ωB97M-V/C-PCM//B3LYP-D4 run on the aqueous cleavage of the Si-Ge bond of Si(GeH3)F2-GeH3 (a cluster model of SiGe) by HF, 3 further explicit waters, etchant at 1 mol/L, an alternative to the lowest path found, associative path (remark: this method missed its lab check; ωB97M-V's barriers for Ge and SiGe are far above those from measured etch rates) finished: Gibbs energy of activation at 25 °C taken as the largest increase from the reactants or any preceding minimum = 82.9 kJ mol⁻¹
LC-ωPBE-D3(BJ)/SMD//B3LYP-D4 run on the aqueous cleavage of the Si-O bond of Si(OSiH3)F2-OSiH3 (a cluster model of SiO2) by OH⁻, 3 further explicit waters, etchant at 1 mol/L, associative path (remark: this method missed its lab check) finished: Gibbs energy of activation at 25 °C taken as the largest increase from the reactants or any preceding minimum = 68.1 kJ mol⁻¹, per-bond log10 TST rate (rate in s⁻¹) for 1 M etchant at T = 25 °C = 0.9
r²SCAN-D4/SMD//B3LYP-D4 run on reaction of the silicon oxynitride model cluster Si(NHSiH3)(OSiH3)(OH)-OSiH3 with HF in water to break the Si–O bond, associative attack at 1 molar etchant, with 3 more water molecules included explicitly (remark: this method missed its lab check) finished: Gibbs energy of activation at 25 °C taken as the largest increase from the reactants or any preceding minimum = 50.3 kJ mol⁻¹, per-bond log10 TST rate (rate in s⁻¹) for 1 M etchant at T = 25 °C = 4.0
ωB97M-V/SMD//B3LYP-D4 run on the aqueous cleavage of the Ti-O bond of Ti(OH)2F-OTi(OH)3 (a cluster model of TiO2) by HCl, 3 further explicit waters, etchant at 1 mol/L, its parts already together, a path on which the metal first binds the new group (remark: this method missed its lab check; the metal has fewer neighbors than in many solids, so may react far more easily than its film; the metal may hold too few waters; ωB97M-V's barriers on metals are below measured ones; forms with a further bridge, which can be much lower, were left out) finished: Gibbs energy of activation at 25 °C taken as the largest increase from the reactants or any preceding minimum = 31.8 kJ mol⁻¹, log10 of the reaction rate per bond in 1/s from the Eyring equation at 25 °C with the preassociated etchant complex at 1 M = 7.2
ωB97M-V/SMD//B3LYP-D4 run on aqueous-phase oxidation of Si(GeH3)2(OH)-GeH3 (a cluster representing SiGe) at the Si-Ge bond by the HO2⁻ ion, stepwise oxidative pathway, 1 M etchant, 3 added explicit waters (remark: this method missed its lab check; ωB97M-V's barriers for Ge and SiGe are far above those from measured etch rates) finished: Gibbs energy of activation at 25 °C taken as the largest increase from the reactants or any preceding minimum = 36.9 kJ mol⁻¹, per-bond log10 TST rate (rate in s⁻¹) for 1 M etchant at T = 25 °C = 6.3, log_10 of the per-bond second-order Eyring rate constant (M⁻¹ s⁻¹) at 25 °C in the dilute limit = 9.0
ωB97M-V/SMD//B3LYP-D4 run on attack of NH2O⁻ on Si(OH)3-CH2SiH3 (a cluster representing SiC or SiCO) with Si–C cleavage in water, associative attack at 1 molar etchant, with 3 more water molecules included explicitly (remark: this method missed its lab check; B3LYP-D4 and ωB97M-V disagree, so the saddle may be misplaced) finished: Gibbs energy of activation at 25 °C taken as the largest increase from the reactants or any preceding minimum = 124.8 kJ mol⁻¹, per-bond log10 TST rate (rate in s⁻¹) for 1 M etchant at T = 25 °C = -9.1, log_10 of the per-bond second-order Eyring rate constant (M⁻¹ s⁻¹) at 25 °C in the dilute limit = -4.8
r²SCAN-D4/SMD//B3LYP-D4 run on Br2-induced oxidation in water of the Ge–S linkage in a GeH2(OH)–SGeH3 cluster representing GeS2, stepwise oxidative pathway, 1 M etchant, 3 added explicit waters (remark: this method missed its lab check; the vibrations don't confirm a saddle; B3LYP-D4 and ωB97M-V disagree, so the saddle may be misplaced) finished: Gibbs energy of activation at 25 °C taken as the largest increase from the reactants or any preceding minimum = 32.7 kJ mol⁻¹, per-bond log10 TST rate (rate in s⁻¹) for 1 M etchant at T = 25 °C = 7.1
ωB97M-V/C-PCM//B3LYP-D4 run on aqueous Si(OH)3-OSi(OH)3 + OH⁻ reaction (Si–O cleavage, SiO2 cluster model), no further explicit waters, etchant at 1 mol/L, associative path (remark: this method missed its lab check; with so few waters the separated reactants lie too high, so the etchant seems too reactive) finished: Gibbs energy of activation at 25 °C taken as the largest increase from the reactants or any preceding minimum = 40.7 kJ mol⁻¹, per-bond log10 TST rate (rate in s⁻¹) for 1 M etchant at T = 25 °C = 5.7